Calculated properties

* gaseous Si(tBu)F3, name: (tert-butyl)trifluorosilane: binary-encounter-Bethe (BEB) theory on Hartree-Fock orbitals with an ωB97M-V threshold (remark: not checked against measurements) peak value of the total electron ionisation cross-section Q$_{ion}$ 14.6 Å², electron energy at the peak of the ionisation cross section 90 eV
* gaseous SiH3(CH2SiMe3), name: (trimethylsilylmethyl)silane: binary-encounter-Bethe (BEB) theory on Hartree-Fock orbitals with an ωB97M-V threshold (remark: not checked against measurements) peak value of the total electron ionisation cross-section Q$_{ion}$ 18.7 Å², electron energy at the peak of the ionisation cross section 69 eV
* gaseous GeCl2(C2H4), name: dichloro(ethylene)germanium: binary-encounter-Bethe (BEB) theory on Hartree-Fock orbitals with an ωB97M-V threshold (remark: not checked against measurements) peak value of the total electron ionisation cross-section Q$_{ion}$ 14.7 Å², electron energy at the peak of the ionisation cross section 68 eV
* gaseous In(hfac), name: (hexafluoroacetylacetonato)indium: binary-encounter-Bethe (BEB) theory on Hartree-Fock orbitals with an ωB97M-V threshold (remark: not checked against measurements) peak value of the total electron ionisation cross-section Q$_{ion}$ 18.6 Å², electron energy at the peak of the ionisation cross section 108 eV
* gaseous MoO2Cl(NMe2), name: chloro(dimethylamido)dioxomolybdenum: binary-encounter-Bethe (BEB) theory on Hartree-Fock orbitals with an ωB97M-V threshold (remark: not checked against measurements; Hartree-Fock's electronic state may differ from DFT's) peak value of the total electron ionisation cross-section Q$_{ion}$ 16.0 Å², electron energy at the peak of the ionisation cross section 85 eV
* gaseous WBr6, name: tungsten hexabromide: binary-encounter-Bethe (BEB) theory on Hartree-Fock orbitals with an ωB97M-V threshold (remark: not checked against measurements; Hartree-Fock's electronic state may differ from DFT's) peak value of the total electron ionisation cross-section Q$_{ion}$ 27.1 Å², electron energy at the peak of the ionisation cross section 64 eV
* gaseous MoMeCl2, name: dichloro(methyl)molybdenum: binary-encounter-Bethe (BEB) theory on Hartree-Fock orbitals with an ωB97M-V threshold (remark: not checked against measurements; Hartree-Fock's electronic state may differ from DFT's) peak value of the total electron ionisation cross-section Q$_{ion}$ 13.5 Å², electron energy at the peak of the ionisation cross section 72 eV
* gaseous S2F10, name: disulfur decafluoride: binary-encounter-Bethe (BEB) theory on Hartree-Fock orbitals with an ωB97M-V threshold (remark: its ionization threshold is unsure) peak value of the total electron ionisation cross-section Q$_{ion}$ 13.2 Å²
* gaseous TiCl4(AsH3), name: (arsine)tetrachlorotitanium: binary-encounter-Bethe (BEB) theory on Hartree-Fock orbitals with an ωB97M-V threshold (remark: not checked against measurements; Hartree-Fock's electronic state may differ from DFT's) peak value of the total electron ionisation cross-section Q$_{ion}$ 19.5 Å², electron energy at the peak of the ionisation cross section 70 eV
* gaseous ZnH(OSiMe3), name: hydrido(trimethylsiloxo)zinc: binary-encounter-Bethe (BEB) theory on Hartree-Fock orbitals with an ωB97M-V threshold (remark: not checked against measurements) peak value of the total electron ionisation cross-section Q$_{ion}$ 16.5 Å², electron energy at the peak of the ionisation cross section 76 eV
* gaseous GeMeF2, name: difluoro(methyl)germanium: binary-encounter-Bethe (BEB) theory on Hartree-Fock orbitals with an ωB97M-V threshold (remark: not checked against measurements) peak value of the total electron ionisation cross-section Q$_{ion}$ 7.25 Å², electron energy at the peak of the ionisation cross section 92 eV
* gaseous InI, name: indium monoiodide: binary-encounter-Bethe (BEB) theory on Hartree-Fock orbitals with an ωB97M-V threshold (remark: not checked against measurements) peak value of the total electron ionisation cross-section Q$_{ion}$ 10.1 Å², electron energy at the peak of the ionisation cross section 54 eV
* gaseous TiH3Cl, name: chlorotrihydridotitanium: binary-encounter-Bethe (BEB) theory on Hartree-Fock orbitals with an ωB97M-V threshold (remark: not checked against measurements; Hartree-Fock's electronic state may differ from DFT's) peak value of the total electron ionisation cross-section Q$_{ion}$ 7.99 Å², electron energy at the peak of the ionisation cross section 70 eV
* gaseous TiPhCl3, name: trichloro(phenyl)titanium: binary-encounter-Bethe (BEB) theory on Hartree-Fock orbitals with an ωB97M-V threshold (remark: not checked against measurements; Hartree-Fock's electronic state may differ from DFT's) peak value of the total electron ionisation cross-section Q$_{ion}$ 23.7 Å², electron energy at the peak of the ionisation cross section 74 eV
* gaseous MgEt2, name: diethylmagnesium: binary-encounter-Bethe (BEB) theory on Hartree-Fock orbitals with an ωB97M-V threshold (remark: not checked against measurements) peak value of the total electron ionisation cross-section Q$_{ion}$ 15.0 Å², electron energy at the peak of the ionisation cross section 66 eV
* gaseous GaClBr2, name: dibromochlorogallium: binary-encounter-Bethe (BEB) theory on Hartree-Fock orbitals with an ωB97M-V threshold (remark: not checked against measurements) peak value of the total electron ionisation cross-section Q$_{ion}$ 12.9 Å², electron energy at the peak of the ionisation cross section 68 eV
* gaseous AsH2(NH2), name: aminoarsine: binary-encounter-Bethe (BEB) theory on Hartree-Fock orbitals with an ωB97M-V threshold (remark: not checked against measurements) peak value of the total electron ionisation cross-section Q$_{ion}$ 7.20 Å², electron energy at the peak of the ionisation cross section 66 eV
* gaseous SiH2(NMe3), name: dihydrido(trimethylamine)silicon: binary-encounter-Bethe (BEB) theory on Hartree-Fock orbitals with an ωB97M-V threshold (remark: not checked against measurements) peak value of the total electron ionisation cross-section Q$_{ion}$ 15.1 Å², electron energy at the peak of the ionisation cross section 66 eV
* gaseous BaS, name: barium monosulfide: binary-encounter-Bethe (BEB) theory on Hartree-Fock orbitals with an ωB97M-V threshold (remark: not checked against measurements; too low, as an outer core shell is left out) peak value of the total electron ionisation cross-section Q$_{ion}$ 14.8 Å², electron energy at the peak of the ionisation cross section 36 eV
* gaseous InHMe2, name: hydridodimethylindium: binary-encounter-Bethe (BEB) theory on Hartree-Fock orbitals with an ωB97M-V threshold (remark: not checked against measurements) peak value of the total electron ionisation cross-section Q$_{ion}$ 10.7 Å², electron energy at the peak of the ionisation cross section 73 eV
* gaseous MoCl5(NH2), name: amidopentachloromolybdenum: binary-encounter-Bethe (BEB) theory on Hartree-Fock orbitals with an ωB97M-V threshold (remark: not checked against measurements; Hartree-Fock's electronic state may differ from DFT's) peak value of the total electron ionisation cross-section Q$_{ion}$ 21.2 Å², electron energy at the peak of the ionisation cross section 74 eV
* gaseous CdS, name: cadmium monosulfide: binary-encounter-Bethe (BEB) theory on Hartree-Fock orbitals with an ωB97M-V threshold (remark: not checked against measurements) peak value of the total electron ionisation cross-section Q$_{ion}$ 9.96 Å², electron energy at the peak of the ionisation cross section 55 eV
* gaseous GeCl(NH2)3, name: triaminochlorogermane: binary-encounter-Bethe (BEB) theory on Hartree-Fock orbitals with an ωB97M-V threshold (remark: not checked against measurements) peak value of the total electron ionisation cross-section Q$_{ion}$ 13.3 Å², electron energy at the peak of the ionisation cross section 76 eV
* gaseous Y(SH), name: (sulfanyl)yttrium: binary-encounter-Bethe (BEB) theory on Hartree-Fock orbitals with an ωB97M-V threshold (remark: not checked against measurements; Hartree-Fock's electronic state may differ from DFT's) peak value of the total electron ionisation cross-section Q$_{ion}$ 10.7 Å², electron energy at the peak of the ionisation cross section 48 eV
* gaseous La(SMe)3, name: tris(methanethiolato)lanthanum: binary-encounter-Bethe (BEB) theory on Hartree-Fock orbitals with an ωB97M-V threshold (remark: not checked against measurements; Hartree-Fock's electronic state may differ from DFT's) peak value of the total electron ionisation cross-section Q$_{ion}$ 25.4 Å², electron energy at the peak of the ionisation cross section 64 eV
* gaseous AsO2(OH), name: hydroxodioxoarsenic: binary-encounter-Bethe (BEB) theory on Hartree-Fock orbitals with an ωB97M-V threshold (remark: not checked against measurements) peak value of the total electron ionisation cross-section Q$_{ion}$ 6.84 Å², electron energy at the peak of the ionisation cross section 96 eV
* gaseous HOBr, name: hypobromous acid: binary-encounter-Bethe (BEB) theory on Hartree-Fock orbitals with an ωB97M-V threshold (remark: not checked against measurements) peak value of the total electron ionisation cross-section Q$_{ion}$ 5.63 Å², electron energy at the peak of the ionisation cross section 75 eV
* gaseous CrMe2, name: dimethylchromium: binary-encounter-Bethe (BEB) theory on Hartree-Fock orbitals with an ωB97M-V threshold (remark: not checked against measurements; its ionization threshold is unsure; Hartree-Fock's electronic state may differ from DFT's) peak value of the total electron ionisation cross-section Q$_{ion}$ 10.3 Å², electron energy at the peak of the ionisation cross section 74 eV
* gaseous IrF(CO), name: carbonylfluoroiridium: binary-encounter-Bethe (BEB) theory on Hartree-Fock orbitals with an ωB97M-V threshold (remark: not checked against measurements; Hartree-Fock's electronic state may differ from DFT's) peak value of the total electron ionisation cross-section Q$_{ion}$ 8.79 Å², electron energy at the peak of the ionisation cross section 93 eV
* gaseous AlF3(SMe2), name: (dimethyl sulfide)trifluoroaluminium: binary-encounter-Bethe (BEB) theory on Hartree-Fock orbitals with an ωB97M-V threshold (remark: not checked against measurements) peak value of the total electron ionisation cross-section Q$_{ion}$ 12.8 Å², electron energy at the peak of the ionisation cross section 92 eV
* gaseous ZnMe(iPr), name: isopropyl(methyl)zinc: binary-encounter-Bethe (BEB) theory on Hartree-Fock orbitals with an ωB97M-V threshold (remark: not checked against measurements) peak value of the total electron ionisation cross-section Q$_{ion}$ 14.2 Å², electron energy at the peak of the ionisation cross section 75 eV
* gaseous GeF(OH)3, name: fluorotrihydroxygermane: binary-encounter-Bethe (BEB) theory on Hartree-Fock orbitals with an ωB97M-V threshold (remark: not checked against measurements) peak value of the total electron ionisation cross-section Q$_{ion}$ 8.30 Å², electron energy at the peak of the ionisation cross section 101 eV